Calculations on TlCuMnS3 (P21/m) with r²SCAN yield a band centre from the Fermi level (filled shells, Mn 3d) of -3.67 eV, an electrons per atom (filled shells, S 3p) of 4.7 and a band centre from the Fermi level (filled shells, S 3p) of -3.46 eV.
Calculations on V3NbC2P2 (P3m1, No. 156) with r²SCAN yield a band centre from the Fermi level (filled shells, P 3p) of -4.40 eV.
With r²SCAN, we obtain for Cu3RhLa2As4 (P-4m2, No. 115) a band centre from the Fermi level (filled shells, Cu 3d) of -3.63 eV, an electrons per atom (filled shells, As 4s) of 1.6, a band centre from the Fermi level (filled shells, As 4s) of -11.59 eV, an electrons per atom (filled shells, As 4p) of 3.7 and a band centre from the Fermi level (filled shells, As 4p) of -3.95 eV.
Calculations on V2Nb4C3P3 (C2/c, No. 15) with r²SCAN yield a band centre from the Fermi level (filled shells, P 3p) of -4.30 eV.
Calculations on NiGeAs4 (P2_1/c, No. 14) with r²SCAN yield a band centre from the Fermi level (filled shells, As 4s) of -11.02 eV, an electrons per atom (filled shells, As 4p) of 3.4 and a band centre from the Fermi level (filled shells, As 4p) of -3.64 eV.
Calculations on InHf4SiC2 (P-6m2, No. 187) with r²SCAN yield a band centre from the Fermi level (filled shells, Si 3p) of -2.98 eV, an electrons per atom (filled shells, C 2p) of 3.3 and a band centre from the Fermi level (filled shells, C 2p) of -3.68 eV.
Calculations on SnAg2SbSe4 (I4/mmm, No. 139) with r²SCAN+rVV10 yield a band centre from the Fermi level (filled shells, Sb 5s) of -9.00 eV, an electrons per atom (filled shells, Sb 5p) of 2.6, an electrons per atom (filled shells, Se 4p) of 4.6 and a band centre from the Fermi level (filled shells, Se 4p) of -3.22 eV.
Calculations on ZrCuTlTe2S (Cmcm, No. 63) with r²SCAN+rVV10 yield a band centre from the Fermi level (filled shells, Zr 4d) of -3.29 eV, an electrons per atom (filled shells, Te 5s) of 1.7, a band centre from the Fermi level (filled shells, Te 5s) of -11.46 eV, an electrons per atom (filled shells, Te 5p) of 4.4, a band centre from the Fermi level (filled shells, Te 5p) of -2.88 eV and an electrons per atom (filled shells, S 3p) of 4.8.